Simulation summary

Calculations on Se on O's site in WO3 (space group P21/c) (on the 4e site with 2 W neighbours at a mean 1.97 Å) with DD-RSH-CAM (remark: this charge state isn't settled) yield a r_min(Se–O), charge state q = +6 of 1.72 Å, a Se displacement from the ideal lattice site, charge state +6 of 2.04 Å, a r_min(Se–O), charge state q = +4 of 1.77 Å, a Se displacement from the ideal lattice site, charge state +4 of 1.64 Å, a r_min(Se–O), charge state q = +2 of 1.81 Å and a Se displacement from the ideal lattice site, charge state +2 of 1.22 Å.
With DFT (r2SCAN), we obtain for Se_O in zeta-diniobium pentoxide (on the 8f site with 2 Nb neighbours at a mean 1.94 Å) a r_min(Se–O), charge state q = +6 of 1.65 Å, a Se displacement from the ideal lattice site, charge state +6 of 1.50 Å, a r_min(Se–O), charge state q = +5 of 1.68 Å, a Se displacement from the ideal lattice site, charge state +5 of 1.47 Å, a r_min(Se–O), charge state q = +4 of 1.74 Å and a Se displacement from the ideal lattice site, charge state +4 of 1.37 Å.